Simulation summary

gaseous AsOF2⁺, singlet, cation of: difluorooxoarsenic / ωB97X-D3(BJ) / As–O separation: 1.568 angstrom / distance from central As to ligand F: 1.641 angstrom / F–As–F angle: 103 deg / bond angle ∠(F–As–O): 128 deg